| formula | symmetry | theory | result |
|---|---|---|---|
| tetragonal ZnRu5Si4 | P4/mmm, No. 123 | r²SCAN | density 9.03 g/cm³; energy above competing phases 5 meV/atom; cohesive energy 5.74 eV/atom; states at Fermi level 0.31 per eV per atom |
| trigonal SnVNbC | P-3m1, No. 164 | r²SCAN | formation energy -0.42 eV/atom |
| monoclinic Fe6GeB2 | C2/m, No. 12 | r²SCAN | formation energy -0.14 eV/atom |
| trigonal TaTiN | P3m1, No. 156 | PBEsol+DMFT at 600 K, paramagnetic | mass enhancement by DMFT 1.08; electronic heat capacity coefficient γ by DMFT, per formula unit 2.0 mJ/(mol K²); instantaneous local moment by DMFT 1.488 μB; lasting local moment by DMFT 0.06 μB; paramagnet's gap by DMFT 0.0 eV |